First-principles data

HSE06 (partly with r2SCAN force constants) + T-matrix and Boltzmann transport predicts that Y incorporated on the In sublattice in cubic indium monoarsenide in F-43m (neutral, 1e20 defects/cm³) (remark: the same calculation in r2SCAN missed its lab check) has a mean defect scattering rate of 0.5 THz phonons of 0.21 ns⁻¹, a mean defect scattering rate of 1 THz phonons of 7.2 ns⁻¹, a mean defect scattering rate of 1.5 THz phonons of 59 ns⁻¹ and a mean defect scattering rate of 2 THz phonons of 24 ns⁻¹. HSE06 (partly with r2SCAN force constants) + T-matrix and Boltzmann transport gives Hf incorporated on the C sublattice in 4H-carborundum (4H polytype, hexagonal (h) C site, neutral, Hf relaxed off the site, like an interstitial beside a vacancy, 1e20 defects/cm³) (remark: the same calculation in r2SCAN missed its lab check; from a small supercell, whose images affect the defect strongly) a mean defect scattering rate of 2 THz phonons of 7.6 ns⁻¹, a mean defect scattering rate of 3 THz phonons of 570 ns⁻¹, a mean defect scattering rate of 4 THz phonons of 300 ns⁻¹, a mean defect scattering rate of 6 THz phonons of 160 ns⁻¹, a mean defect scattering rate of 8 THz phonons of 250 ns⁻¹ and a mean defect scattering rate of 12 THz phonons of 190 ns⁻¹. HSE06 (partly with r2SCAN force constants) + T-matrix and Boltzmann transport predicts that an Au interstitial defect in diamond cubic elemental silicon in Fd-3m (charge +1, no free-carrier scattering, 1e20 defects/cm³) (remark: the same calculation in r2SCAN missed its lab check on dopants that give free carriers; from a small supercell, whose images affect the defect strongly; rough, as an atom is too loosely held to be harmonic) has a mean defect scattering rate of 1 THz phonons of 1.7 ns⁻¹, a mean defect scattering rate of 1.5 THz phonons of 27 ns⁻¹, a mean defect scattering rate of 2 THz phonons of 610 ns⁻¹, a mean defect scattering rate of 3 THz phonons of 46 ns⁻¹, a mean defect scattering rate of 4 THz phonons of 130 ns⁻¹ and a mean defect scattering rate of 6 THz phonons of 120 ns⁻¹. PBEsol (partly with r2SCAN force constants) + T-matrix and Boltzmann transport predicts that Sb incorporated on the Ga sublattice in β-gallia (octahedral Ga site, charge +2, no free-carrier scattering, 1e20 defects/cm³) (remark: the same calculation in r2SCAN missed its lab check on dopants that give free carriers; the defect's scattering is probably a little low; the longest shear waves are probably too slow) has a mean defect scattering rate of 1 THz phonons of 0.19 ns⁻¹. PBEsol (partly with r2SCAN force constants) + T-matrix and Boltzmann transport gives P incorporated on the Al sublattice in cubic aluminium arsenide (neutral, 1e20 defects/cm³) (remark: the same calculation in r2SCAN missed its lab check; from a small supercell, whose images affect the defect strongly; the force constants are rough) a mean defect scattering rate of 0.5 THz phonons of 0.25 ns⁻¹, a mean defect scattering rate of 1 THz phonons of 5.9 ns⁻¹, a mean defect scattering rate of 1.5 THz phonons of 73 ns⁻¹, a mean defect scattering rate of 2 THz phonons of 170 ns⁻¹, a mean defect scattering rate of 3 THz phonons of 51 ns⁻¹ and a mean defect scattering rate of 4 THz phonons of 45 ns⁻¹. PBEsol (partly with r2SCAN force constants) + T-matrix and Boltzmann transport gives Zn incorporated on the Be sublattice in wurtzite beryllium monoxide in P6_3mc (charge -2, no free-carrier scattering, 1e20 defects/cm³) (remark: the same calculation in r2SCAN missed its lab check on dopants that give free carriers; the defect's scattering is probably a little low) a mean defect scattering rate of 3 THz phonons of 59 ns⁻¹, a mean defect scattering rate of 4 THz phonons of 470 ns⁻¹, a mean defect scattering rate of 6 THz phonons of 140 ns⁻¹, a mean defect scattering rate of 8 THz phonons of 240 ns⁻¹, a mean defect scattering rate of 12 THz phonons of 210 ns⁻¹ and a mean defect scattering rate of 16 THz phonons of 250 ns⁻¹. PBEsol (partly with r2SCAN force constants) + T-matrix and Boltzmann transport predicts that As incorporated on the Ga sublattice in wurtzite gallium mononitride in P6_3mc (neutral, 1e20 defects/cm³) (remark: the same calculation in r2SCAN missed its lab check) has a mean defect scattering rate of 1 THz phonons of 0.23 ns⁻¹, a mean defect scattering rate of 1.5 THz phonons of 1.4 ns⁻¹, a mean defect scattering rate of 2 THz phonons of 6.9 ns⁻¹, a mean defect scattering rate of 3 THz phonons of 120 ns⁻¹, a mean defect scattering rate of 4 THz phonons of 64 ns⁻¹ and a mean defect scattering rate of 6 THz phonons of 50 ns⁻¹. HSE06 (partly with r2SCAN force constants) + T-matrix and Boltzmann transport gives P incorporated on the O sublattice in B4 zinc monoxide (charge -1, no free-carrier scattering, 1e20 defects/cm³) (remark: the same calculation in r2SCAN missed its lab check on dopants that give free carriers; the defect's scattering is probably a little low; the change in the bonds probably reaches beyond the atoms calculated) a mean defect scattering rate of 1.5 THz phonons of 3.8 ns⁻¹, a mean defect scattering rate of 2 THz phonons of 22 ns⁻¹, a mean defect scattering rate of 3 THz phonons of 55 ns⁻¹ and a mean defect scattering rate of 4 THz phonons of 52 ns⁻¹. HSE06 (partly with r2SCAN force constants) + T-matrix and Boltzmann transport predicts that La on Ga's site in zinc-blende GaP in F-43m (neutral, 1e20 defects/cm³) (remark: the same calculation in r2SCAN missed its lab check; from a small supercell, whose images affect the defect strongly) has a mean defect scattering rate of 0.5 THz phonons of 0.21 ns⁻¹, a mean defect scattering rate of 1 THz phonons of 36 ns⁻¹, a mean defect scattering rate of 1.5 THz phonons of 33 ns⁻¹, a mean defect scattering rate of 2 THz phonons of 36 ns⁻¹ and a mean defect scattering rate of 3 THz phonons of 78 ns⁻¹. PBEsol (partly with r2SCAN force constants) + T-matrix and Boltzmann transport gives Br incorporated on the As sublattice in zinc-blende gallium monoarsenide in F-43m (charge +2, no free-carrier scattering, 1e20 defects/cm³) (remark: the same calculation in r2SCAN missed its lab check on dopants that give free carriers; the defect's scattering is probably a little low) a mean defect scattering rate of 0.5 THz phonons of 0.065 ns⁻¹, a mean defect scattering rate of 1 THz phonons of 1.4 ns⁻¹, a mean defect scattering rate of 1.5 THz phonons of 14 ns⁻¹, a mean defect scattering rate of 2 THz phonons of 35 ns⁻¹, a mean defect scattering rate of 3 THz phonons of 54 ns⁻¹ and a mean defect scattering rate of 4 THz phonons of 100 ns⁻¹. r2SCAN + T-matrix and Boltzmann transport predicts that P incorporated on the O sublattice in cubic indium sesquioxide (charge +1, P relaxed off the site, no free-carrier scattering, 1e20 defects/cm³) (remark: this method missed its lab check on dopants that give free carriers; the defect's scattering is probably a little low) has a mean defect scattering rate of 0.5 THz phonons of 0.14 ns⁻¹, a mean defect scattering rate of 1 THz phonons of 2.5 ns⁻¹, a mean defect scattering rate of 1.5 THz phonons of 17 ns⁻¹, a mean defect scattering rate of 2 THz phonons of 71 ns⁻¹, a mean defect scattering rate of 3 THz phonons of 110 ns⁻¹ and a mean defect scattering rate of 4 THz phonons of 95 ns⁻¹. r2SCAN + T-matrix and Boltzmann transport gives interstitial H in cubic BAs in F-43m (charge -1, no free-carrier scattering, 1e20 defects/cm³) (remark: this method missed its lab check on dopants that give free carriers) a mean defect scattering rate of 1.5 THz phonons of 0.19 ns⁻¹, a mean defect scattering rate of 2 THz phonons of 0.65 ns⁻¹, a mean defect scattering rate of 3 THz phonons of 5.2 ns⁻¹, a mean defect scattering rate of 4 THz phonons of 33 ns⁻¹, a mean defect scattering rate of 6 THz phonons of 40 ns⁻¹ and a mean defect scattering rate of 8 THz phonons of 32 ns⁻¹. PBEsol (partly with r2SCAN force constants) + T-matrix and Boltzmann transport predicts that Cd on Mg's site in MgO in Fm-3m (neutral, 1e20 defects/cm³) (remark: the same calculation in r2SCAN missed its lab check) has a mean defect scattering rate of 2 THz phonons of 2.0 ns⁻¹, a mean defect scattering rate of 3 THz phonons of 23 ns⁻¹, a mean defect scattering rate of 4 THz phonons of 320 ns⁻¹, a mean defect scattering rate of 6 THz phonons of 70 ns⁻¹, a mean defect scattering rate of 8 THz phonons of 43 ns⁻¹ and a mean defect scattering rate of 12 THz phonons of 130 ns⁻¹. PBEsol (partly with r2SCAN force constants) + T-matrix and Boltzmann transport predicts that In incorporated on the Al sublattice in alpha-aluminium oxide in R-3c (neutral, 1e20 defects/cm³) (remark: the same calculation in r2SCAN missed its lab check) has a mean defect scattering rate of 2 THz phonons of 1.5 ns⁻¹, a mean defect scattering rate of 3 THz phonons of 18 ns⁻¹, a mean defect scattering rate of 4 THz phonons of 260 ns⁻¹, a mean defect scattering rate of 6 THz phonons of 110 ns⁻¹, a mean defect scattering rate of 8 THz phonons of 88 ns⁻¹ and a mean defect scattering rate of 12 THz phonons of 110 ns⁻¹. r2SCAN + T-matrix and Boltzmann transport gives B incorporated on the Sb sublattice in cubic aluminium antimonide (charge -2, no free-carrier scattering, 1e20 defects/cm³) (remark: this method missed its lab check on dopants that give free carriers; the defect's scattering is probably a little low) a mean defect scattering rate of 0.5 THz phonons of 0.068 ns⁻¹, a mean defect scattering rate of 1 THz phonons of 1.3 ns⁻¹, a mean defect scattering rate of 1.5 THz phonons of 9.5 ns⁻¹, a mean defect scattering rate of 2 THz phonons of 44 ns⁻¹ and a mean defect scattering rate of 3 THz phonons of 120 ns⁻¹. r2SCAN + T-matrix and Boltzmann transport gives Ga incorporated on the Si sublattice in beta-trisilicon tetranitride in P6_3/m (charge -1, no free-carrier scattering, 1e20 defects/cm³) (remark: this method missed its lab check on dopants that give free carriers; the defect's scattering is probably a little low; this method makes the pure crystal's conductivity far too high) a mean defect scattering rate of 2 THz phonons of 0.68 ns⁻¹, a mean defect scattering rate of 3 THz phonons of 10 ns⁻¹, a mean defect scattering rate of 4 THz phonons of 36 ns⁻¹, a mean defect scattering rate of 6 THz phonons of 200 ns⁻¹, a mean defect scattering rate of 8 THz phonons of 130 ns⁻¹ and a mean defect scattering rate of 12 THz phonons of 110 ns⁻¹. HSE06 (partly with r2SCAN force constants) + T-matrix and Boltzmann transport predicts that Se on N's site in wurtzite AlN in P63mc (charge -1, no free-carrier scattering, 1e20 defects/cm³) (remark: the same calculation in r2SCAN missed its lab check on dopants that give free carriers; the defect's scattering is probably a little low) has a mean defect scattering rate of 2 THz phonons of 1.7 ns⁻¹, a mean defect scattering rate of 3 THz phonons of 17 ns⁻¹, a mean defect scattering rate of 4 THz phonons of 220 ns⁻¹, a mean defect scattering rate of 6 THz phonons of 150 ns⁻¹, a mean defect scattering rate of 8 THz phonons of 180 ns⁻¹ and a mean defect scattering rate of 12 THz phonons of 190 ns⁻¹. HSE06 (partly with r2SCAN force constants) + T-matrix and Boltzmann transport predicts that K at a substitutional site in diamond (carbon) (charge +1, 2 unpaired electrons, no free-carrier scattering, 1e20 defects/cm³) (remark: the same calculation in r2SCAN missed its lab check on dopants that give free carriers; leaves out scattering by the defect's spin or reorientation; from a small supercell, whose images affect the defect strongly; rough, as it relaxed to another structure than r2SCAN's; that move may be an artifact of one k-point) has a mean defect scattering rate of 4 THz phonons of 3.4 ns⁻¹, a mean defect scattering rate of 6 THz phonons of 470 ns⁻¹, a mean defect scattering rate of 8 THz phonons of 94 ns⁻¹, a mean defect scattering rate of 12 THz phonons of 59 ns⁻¹, a mean defect scattering rate of 16 THz phonons of 130 ns⁻¹ and a mean defect scattering rate of 24 THz phonons of 140 ns⁻¹. HSE06 (partly with r2SCAN force constants) + T-matrix and Boltzmann transport gives In incorporated on the Si sublattice in zinc-blende Ge0.5Si0.5 (ordered model, charge -1, no free-carrier scattering, 1e20 defects/cm³) (remark: the same calculation in r2SCAN missed its lab check on dopants that give free carriers; the real, disordered material conducts heat much less well) a mean defect scattering rate of 0.5 THz phonons of 0.020 ns⁻¹, a mean defect scattering rate of 1 THz phonons of 0.45 ns⁻¹, a mean defect scattering rate of 1.5 THz phonons of 5.8 ns⁻¹, a mean defect scattering rate of 2 THz phonons of 200 ns⁻¹, a mean defect scattering rate of 3 THz phonons of 75 ns⁻¹ and a mean defect scattering rate of 4 THz phonons of 56 ns⁻¹. HSE06 (partly with r2SCAN force constants) + T-matrix and Boltzmann transport gives Pt incorporated on the Sn sublattice in rutile tin(IV) oxide (neutral, 1e20 defects/cm³) (remark: the same calculation in r2SCAN missed its lab check) a mean defect scattering rate of 1.5 THz phonons of 0.48 ns⁻¹, a mean defect scattering rate of 2 THz phonons of 1.4 ns⁻¹, a mean defect scattering rate of 3 THz phonons of 8.5 ns⁻¹, a mean defect scattering rate of 4 THz phonons of 29 ns⁻¹, a mean defect scattering rate of 6 THz phonons of 26 ns⁻¹ and a mean defect scattering rate of 8 THz phonons of 60 ns⁻¹. PBEsol (partly with r2SCAN force constants) + T-matrix and Boltzmann transport gives Mg incorporated on the B sublattice in c-boron nitride (charge +1, 2 unpaired electrons, no free-carrier scattering, 1e20 defects/cm³) (remark: the same calculation in r2SCAN missed its lab check on dopants that give free carriers; the defect's scattering is probably a little low; leaves out scattering by the defect's spin or reorientation; rough, as its spin state depends on the k-points) a mean defect scattering rate of 3 THz phonons of 0.44 ns⁻¹, a mean defect scattering rate of 4 THz phonons of 1.7 ns⁻¹, a mean defect scattering rate of 6 THz phonons of 17 ns⁻¹, a mean defect scattering rate of 8 THz phonons of 320 ns⁻¹, a mean defect scattering rate of 12 THz phonons of 120 ns⁻¹ and a mean defect scattering rate of 16 THz phonons of 110 ns⁻¹. HSE06 (partly with r2SCAN force constants) + T-matrix and Boltzmann transport gives F incorporated on the P sublattice in zinc-blende boron monophosphide in F-43m (neutral, F relaxed off the site, 1e20 defects/cm³) (remark: the same calculation in r2SCAN missed its lab check; from a small supercell, whose images affect the defect strongly) a mean defect scattering rate of 1.5 THz phonons of 0.29 ns⁻¹, a mean defect scattering rate of 2 THz phonons of 1.0 ns⁻¹, a mean defect scattering rate of 3 THz phonons of 10 ns⁻¹, a mean defect scattering rate of 4 THz phonons of 340 ns⁻¹, a mean defect scattering rate of 6 THz phonons of 110 ns⁻¹ and a mean defect scattering rate of 8 THz phonons of 140 ns⁻¹. HSE06 (partly with r2SCAN force constants) + T-matrix and Boltzmann transport gives Er incorporated on the In sublattice in zinc-blende indium monophosphide (neutral, 1e20 defects/cm³) (remark: the same calculation in r2SCAN missed its lab check) a mean defect scattering rate of 0.5 THz phonons of 0.096 ns⁻¹, a mean defect scattering rate of 1 THz phonons of 2.6 ns⁻¹, a mean defect scattering rate of 1.5 THz phonons of 56 ns⁻¹, a mean defect scattering rate of 2 THz phonons of 53 ns⁻¹ and a mean defect scattering rate of 3 THz phonons of 22 ns⁻¹.